Simulation summary

When bis(cyclopentadienyl)dihydridomolybdenum adsorbed on a full inhibitor layer of butanethiol (bound by BuSH → C4H9S* + ½ H2; 6.1 per nm²) on W (110), bare (surface cell area 1.48 nm²) is calculated with r²SCAN+rVV10, the smallest adsorbate–inhibitor H–H separation is 2.17 Å, the precursor Mo height above the top non-hydrogen atom of the undisturbed layer is 4.0 Å and the Bader net charge of the adsorbate is 0.00 e.

We ran transition-state theory on rev-vdW-DF2//r²SCAN+rVV10 on HfCl4 adsorbed on a full inhibitor layer of dichlorodimethylsilane (bound by SiMe2Cl2 + H* → SiC2H6Cl* + HCl; 3.3 per nm²) on amorphous HfO2 with 6.7 OH per nm² (1.19 nm² cell, gas at 10 Pa) (remark: not checked against measurements; one patch of a glass that a learned potential made; with estimated vibrations) and found that its log10 θeq of the intact molecule at 250 °C, neglecting reactions is -8.8.

We ran optB88-vdW//r²SCAN+rVV10 on the reaction LaCp3 → C15H14La* + H* (by C-H scission, with the H going to the surface's N; LaCp3 = tris(cyclopentadienyl)lanthanum) on bare TiN(100) (1.16 nm² cell) (remark: r2SCAN+rVV10 missed its lab check on barriers) and found that its activation energy Ea referenced to the adsorbed state is 0.89 eV and its ΔETS (vs. separated reactants) is -0.41 eV.

We ran rev-vdW-DF2//r²SCAN+rVV10 on the reaction [C4H9S]* + SiH(NMe2)3 → NMe2* + [C4H9S]SiH(NMe2)2 (SiH(NMe2)3 = tris(dimethylamino)silane) at a full inhibitor layer of butanethiol (bound by BuSH → C4H9S* + ½ H2; 6.1 per nm²) on Cu (111), bare (surface cell area 1.48 nm²) (remark: not checked against measurements; a surface atom is drawn up, over an unknown barrier; an inhibitor lifts off the surface, over an unknown barrier; from a constrained structure, not a true saddle) and found that its ΔETS (vs. separated reactants) is 4.46 eV and its activation energy Ea referenced to the adsorbed state is 4.86 eV.

When the reaction Rh(acac)3 → C15H20O6Rh* + H* (by C-H scission; Rh(acac)3 = tris(acetylacetonato)rhodium) on Ru (0001), bare (surface cell area 1.57 nm²) is calculated with rev-vdW-DF2//r²SCAN+rVV10 (remark: r2SCAN+rVV10 missed its lab check on barriers), the ΔETS (vs. separated reactants) is -2.64 eV.

We ran transition-state theory on rev-vdW-DF2//r²SCAN+rVV10 on the reaction C10H23Si* + H2 → C10H24Si + H* at a full inhibitor layer of (dimethylamino)dimethyl(octyl)silane (bound by SiMe2(nOct)(NMe2) + H* → SiC10H23* + C2H7N; 2.8 per nm²) on amorphous SiO₂ surface bearing 4.1 OH groups per nm² (1.45 nm² supercell, gas pressure 10 Pa) (remark: r2SCAN+rVV10 missed its lab check on layers' densities and losses; one patch of a glass that a learned potential made; the reference surface relaxed to a lower form; the slab has a lower form) and found that its EA (Arrhenius) for volatile product desorption at 250 °C is 0.91 eV and its common logarithm of k_des in s⁻¹ for the volatile product at 250 °C is 10.6.

We ran transition-state theory on rev-vdW-DF2//r²SCAN+rVV10 on MoCl5 adsorbed on a full inhibitor layer of aniline (bound by aniline + OH* → C6H6N* + H2O; 4.9 per nm²), less one molecule per cell, on (0001)-oriented wurtzite ZnO with a hydroxyl-terminated surface carrying 5.6 bridged OH groups/nm² (surface cell area 1.44 nm²) (remark: not checked against measurements; the adsorbed precursor is ionized, so this holds only at about one per cell; the polar slab has an unscreened field; with estimated vibrations) and found that its Arrhenius parameter Ea of molecular desorption at 400 °C is 0.68 eV, its log10 of the molecular desorption rate constant in s⁻¹ at 250 °C is 9.9, its log10 of the molecular desorption rate constant in s⁻¹ at 400 °C is 11.4 and its log10 of the molecular desorption rate constant in s⁻¹ at 550 °C is 12.4.

We ran transition-state theory on rev-vdW-DF2//r²SCAN+rVV10 on the reaction Ru(tmm)(CO)3 → C7H5O3Ru* + H* (by C-H scission; Ru(tmm)(CO)3 = tricarbonyl(trimethylenemethane)ruthenium) at a full inhibitor layer of (dimethylamino)trimethylsilane (bound by SiMe3(NMe2) → SiC5H14N* + ½ H2; 2.0 per nm²) on bare Rh(111) (0.99 nm² cell, gas at 10 Pa) (remark: not checked against measurements; assumes that the H is carried off; its electronic state is in doubt; r2SCAN+rVV10's magnetism here may be an artefact; with estimated vibrations) and found that its log₁₀ of the net reaction rate per surface site (s⁻¹) at 150 °C, side reactions ignored is -7.3, its log₁₀ of the net reaction rate per surface site (s⁻¹) at 250 °C, side reactions ignored is -6.4 and its log₁₀ of the net reaction rate per surface site (s⁻¹) at 350 °C, side reactions ignored is -5.7.